Calculated properties

1. low-density non-crystalline InGaZnO$_{4}$ (mass density 5.53 g/cm³), Zn atom (bonded to 4 O at 1.84 to 2.19 Å), non-defective cell, melt-quench realization 8: HSE06 on r²SCAN geometries (remark: such values missed their lab check; a learned potential made the glass) ⁶⁷Zn quadrupole coupling C_Q (eQV_zz/h) -41.9 MHz